1. Rb2CdSnS4 [C2/c]: DFT (r2SCAN) crystallographic density Dx 3.63 g cm⁻³, decomposition energy (negative if stable) -8 meV/atom, E_coh per atom 3.25 eV/atom
2. lithium orthovanadate [I-42m], neutral oxygen vacancy: r2SCAN+rVV10 net moment change per monovacancy (ΔM_vac) 0.00 μ_B